{"compound": "Ni5Sn", "space_group": "Cmmm", "method": "GGA-PBEsol", "electronic DOS in a window of about ±0.2 eV centered on the Fermi energy [states/eV per atom]": 1.406}